compound, symmetry, theory, remark, result
Ag2Ta2Se5, P21/c, r²SCAN+rVV10, the magnetic order is undecided, net spin moment 0.17 μB/atom
K2NiF4-type Sr₂MoO₄, -, constrained RPA (on r²SCAN's bands without spin), -, "cRPA Hund's coupling J for the frontier d bands 0.29 eV; interionic electron-transfer cost normalised to the hopping-induced spread of the orbitals 0.80; U/W (cRPA, frontier d bands) 0.83; partially screened Coulomb interaction U of the frontier d bands (cRPA) 3.1 eV"
Mg2O, P21/m, r²SCAN, -, net spin moment 0.00 μB/atom
Y2NiBi4, P-4m2, r²SCAN+rVV10, -, atomic volume 26.6 Å³/atom